Simulation summary

Calculations on H trapped at a vacancy of Ta in Ta2N (space group P-31m, trigonal) with PBEsol on rescaled r2SCAN geometries (remark: not checked against measurements) yield a log10 of the vacancies per host atom needed to trap half of the H (100 °C) of -7.8, a log10 of the vacancies per host atom needed to trap half of the H (400 °C) of -4.4 and a log10 of the vacancies per host atom needed to trap half of the H (800 °C) of -2.7.

With PBEsol on rescaled r2SCAN geometries, we obtain for H trapped at a vacancy of Si in RhSi (space group Pnma) (remark: not checked against measurements) a log10 of the vacancies per host atom needed to trap half of the H (100 °C) of -15.7, a log10 of the vacancies per host atom needed to trap half of the H (400 °C) of -8.8 and a log10 of the vacancies per host atom needed to trap half of the H (800 °C) of -5.6.

With DFT-r2SCAN, we obtain for H trapped at a vacancy of Al in Ti2AlN (space group P63/mmc) (remark: not checked against measurements) a log10 of the vacancies per host atom needed to trap half of the H (100 °C) of -16.7, a log10 of the vacancies per host atom needed to trap half of the H (400 °C) of -9.3 and a log10 of the vacancies per host atom needed to trap half of the H (800 °C) of -5.9.

Calculations on H trapped at a vacancy of C in MoC (space group P-6m2, hexagonal) with r2SCAN+rVV10 on rescaled r2SCAN geometries (remark: not checked against measurements) yield a log10 of the vacancies per host atom needed to trap half of the H (100 °C) of -10.3, a log10 of the vacancies per host atom needed to trap half of the H (400 °C) of -6.0 and a log10 of the vacancies per host atom needed to trap half of the H (800 °C) of -4.0.